r2SCAN predicts that Al2Fe [Fddd] (no spin) has an energy of formation of -0.18 eV per atom. As measured, Al2Fe (P-1) has a formation enthalpy of -18.9 kcal/mol (298 K).
r2SCAN predicts that HfMoRu [P4mm] has an energy of formation of -0.42 eV per atom.
r2SCAN+rVV10 predicts that HfGeF8 [C2/c] has an energy of formation of -3.31 eV per atom.
r2SCAN+rVV10 predicts that Cs4Pb4B4Se13 [P1] (no spin) has an energy of formation of -0.69 eV per atom.
r2SCAN gives CrNi3 [I4/mmm] an energy of formation of 0.02 eV per atom.
r2SCAN gives Ag2InGe [P21/m] (no spin) an energy of formation of 0.01 eV per atom.
r2SCAN predicts that InO4W [P-1] (no spin) has an energy of formation of -1.97 eV per atom.
r2SCAN+rVV10 predicts that O4RuY [P2/c] has an energy of formation of -2.33 eV per atom.